K adatom on free-standing 1L 1H-MoTe₂ with one V_Mo point defect
functional: HSE06+rVV10 on r2SCAN+rVV10 geometries
remark: not checked against measurements; assumes that the spin changes freely
barrier to pass through the sheet from where it lands: 2.70 eV